DFT results

Within DFT-PBEsol, In3Au5O4 (C2/m, monoclinic) (remark: doubtful) is found to have an energy of formation of -0.20 eV per atom.
Within DFT-r2SCAN, InCuO (Cmme) (remark: doubtful: it includes the strain energy of another functional's geometry) is found to have an energy of formation of -0.55 eV per atom.